First-principles data

## SrB5O7F3 [Cmc21]
r2SCAN meta-GGA results
elastic constant (C44): 13.7 GPa
elastic constant (C55): 96.9 GPa
elastic constant (C66): 13.0 GPa

## Ge2IF3 [C2221]
r2SCAN+rVV10 results
calculated least direct gap: 3.32 eV
calculated band gap with spin-orbit coupling: 3.07 eV

## LaAuSb2 [I4/mmm]
r2SCAN+rVV10 results
permittivity at 633 nm (ε1): 10
permittivity at 633 nm (ε2): 25

## Ca4IrSb [C2/c]
r2SCAN meta-GGA results
formation energy: -0.7 eV per atom